Simulation summary

Crystal & Space group & Method & Hill-averaged shear modulus G$_{H}$ [GPa] & Young's modulus (Voigt–Reuss–Hill average) [GPa] & Isotropic Poisson ratio (VRH) & Longitudinal wave velocity of the polycrystalline aggregate [km s⁻¹] & Polycrystalline transverse sound velocity [km s⁻¹] & θ$_{D}$ from elastic constants [K] \\
\hline
Ti$_{7}$Hf$_{2}$C$_{6}$ & P1 & PET-OMAD-S (machine-learned potential) & 103.0 & 255.7 & 0.241 & 6.679 & 3.900 & 555.0 \\